First-principles data

Compound	Symmetry	System	Theory	Remark	Result
β-silicon nitride	P63/m	Pt_i center, spin-polarized, total moment 1 μB at charge state +1 and 0 μB at charge state 0	HISS	other motions may carry the capture; the carrier changes its orbital on the way; one vibration describes it poorly; such barriers missed their lab check, and real ones can be far lower	non-radiative electron-capture barrier by Marcus theory, starting from charge state +1 1.52 eV
gallium nitride	-	Ir_i center, total spin moment of 0 μB in the +3 charge state and 1 μB in the +2 charge state, with a metastable structure in the +2 charge state	DD-r²SCAN	one charge is never the lowest (negative U); the carrier changes its orbital on the way; such barriers missed their lab check, and real ones can be far lower	non-radiative electron-capture barrier by Marcus theory, starting from charge state +3 0.14 eV; height of the crossing point above the initial-state minimum in the configuration coordinate diagram, hole capture at q = +2 0.12 eV; Marcus barrier for hole capture in charge state +2 0.12 eV
silicon	-	Cr_Si center, spin-polarized, total moment 2 μB at charge state 0 and 3 μB at charge state -1	HISS	may be a broken-symmetry spin state; other motions may carry the capture; such barriers missed their lab check, and real ones can be far lower	Marcus barrier for hole capture in charge state -1 1.34 eV
sapphire (alumina)	-	Rh_Al center, spin-polarized, total moment 2 μB at charge state +2 and 1 μB at charge state +1	DD-r²SCAN	such barriers missed their lab check, and real ones can be far lower	Marcus barrier for hole capture in charge state +1 0.00 eV
baddeleyite (zirconia)	-	V_Zr center, spin-polarized, total moment 1 μB at charge state -3 and 0 μB at charge state -4	DFT (r2SCAN)	one charge is never the lowest (negative U); the carrier changes its orbital on the way; from an extrapolated curve; such barriers missed their lab check, and real ones can be far lower	non-radiative electron-capture barrier by Marcus theory, starting from charge state -3 0.59 eV
α-quartz silica	-	C_O center, spin-polarized, total moment 2 μB at charge state 0 and 1 μB at charge state -1	DD-r²SCAN	such barriers missed their lab check, and real ones can be far lower	non-radiative electron-capture barrier by Marcus theory, starting from charge state 0 0.92 eV
baddeleyite-type hafnium oxide	-	Ta_i center, spin-polarized, total moment 0 μB at charge state +5 and 1 μB at charge state +4	hybrid DFT (HSE06)	the same atoms are lower as another defect; an unsure charge correction; such barriers missed their lab check, and real ones can be far lower	non-radiative electron-capture barrier by Marcus theory, starting from charge state +5 1.76 eV
gallium arsenide	-	vanadium-on-gallium substitution, spin-polarized, total moment 2 μB at charge state 0 and 3 μB at charge state -1	hybrid DFT (HSE06)	such barriers missed their lab check, and real ones can be far lower	non-radiative electron-capture barrier by Marcus theory, starting from charge state 0 0.00 eV; height of the crossing point above the initial-state minimum in the configuration coordinate diagram, hole capture at q = -1 1.41 eV; Marcus barrier for hole capture in charge state -1 1.50 eV
4H-silicon carbide	-	V_Si center, cubic-like Si lattice site (k), N↑ − N↓ = 3 at charge -1 and 2 at charge -2 (moments in μB), local-minimum but not lowest-energy structure at charge -1	DFT (r2SCAN)	the carrier changes its orbital on the way; such barriers missed their lab check, and real ones can be far lower	non-radiative electron-capture barrier by Marcus theory, starting from charge state -1 0.09 eV
zinc-blende boron arsenide	-	Co_B center, spin-polarized, total moment 2 μB at charge state 0 and 3 μB at charge state -1	DFT (r2SCAN)	such barriers missed their lab check, and real ones can be far lower	Marcus barrier for hole capture in charge state -1 0.34 eV
monoclinic gallium oxide	-	Hg_Ga center, 6-coordinate Ga site, mean Ga–O bond length 2.00 Å, spin-only moments 2 μB (charge +1) and 1 μB (charge 0)	DD-r²SCAN	such barriers missed their lab check, and real ones can be far lower	non-radiative electron-capture barrier by Marcus theory, starting from charge state +1 2.45 eV
germanium	-	Ag_Ge center, spin-polarized, total moment 0 μB at charge state +1 and 1 μB at charge state 0	HISS	the spin is unsure; a lower electronic state was found; other motions may carry the capture; such barriers missed their lab check, and real ones can be far lower	Marcus barrier for hole capture in charge state 0 0.00 eV
magnesium oxide	-	S_O center, spin-polarized, total moment 0 μB at charge state +4 and 1 μB at charge state +3	HISS	a lower electronic state was found; one charge is never the lowest (negative U); an unsure charge correction; one vibration describes it poorly; such barriers missed their lab check, and real ones can be far lower	non-radiative electron-capture barrier by Marcus theory, starting from charge state +4 0.38 eV; height of the crossing point above the initial-state minimum in the configuration coordinate diagram, hole capture at q = +3 0.48 eV; Marcus barrier for hole capture in charge state +3 0.17 eV
bixbyite In2O3	Ia-3	Ga on In's site, on the In site with 6 O neighbours at a mean 2.18 Å, net spin 1 μB at charge +1 and 0 μB at charge 0	HISS	from an extrapolated curve; such barriers missed their lab check, and real ones can be far lower	non-radiative electron-capture barrier by Marcus theory, starting from charge state +1 0.42 eV
zinc oxide	-	V_Zn center, spin-polarized, total moment 2 μB at charge state 0 and 1 μB at charge state -1	DFT (r2SCAN)	such barriers missed their lab check, and real ones can be far lower	non-radiative electron-capture barrier by Marcus theory, starting from charge state 0 0.70 eV; height of the crossing point above the initial-state minimum in the configuration coordinate diagram, hole capture at q = -1 0.00 eV; Marcus barrier for hole capture in charge state -1 0.00 eV
A-lanthanum oxide	-	V_O center, oxygen site having 6 lanthanum neighbours, mean distance 2.73 Å, excess of spin-up over spin-down worth 0 μB at charge +2 and 1 μB at charge +1, charge +2 relaxed to a metastable form	HISS	the host also self-traps holes; such barriers missed their lab check, and real ones can be far lower	Marcus barrier for hole capture in charge state +1 1.72 eV